With r2SCAN+rVV10 shifted to the HSE06 gap, we obtain for Cs₃AcSb₂O₆ (P3̄m1, #164) a direct absorption onset at α = 1 μm⁻¹ of 4.13 eV, a computed E_onset − E_g of 0.11 eV, a direct absorption onset at α = 10 μm⁻¹ of 4.22 eV, a direct absorption coefficient at 589 nm of 0.00 per μm and a η_max of an ideal 0.5 μm thick solar cell (direct transitions only) of 0.0 %. Calculations on FrHgPo (Immm) with r2SCAN+rVV10 yield an effective hole mass along the crystallographic c axis of 0.062 m_e, a hole effective mass along a of 0.91 m_e and a hole mass along the b-axis of 16 m_e. With r2SCAN, we obtain for CrCo3Ni2 (C2/m) a ΔH_f of 0.1 eV/atom. Calculations on Ba₃AmRu₂O₉ (P6₃/mmc, #194) with r2SCAN yield a ΔH_f of -2.4 eV/atom.